Q: What does HSE06 on r2SCAN geometries give for an In atom (bonded to 5 O; to 6 O without the defect; 2.73 Å from the defect) at an O vacancy (charge +2; the missing O was bonded to 3 In and 2 Zn; nearest metals In at 2.0 Å, In at 2.4 Å, Zn at 2.5 Å, Zn at 2.7 Å and In at 2.7 Å) in amorphous indium zinc oxide with an atomic In:Zn ratio of 1:1 (remark: such values missed their lab check, which had only other elements; a learned potential made the glass)?
A: The nuclear quadrupole interaction constant C_Q(¹¹⁵In) is -226 MHz.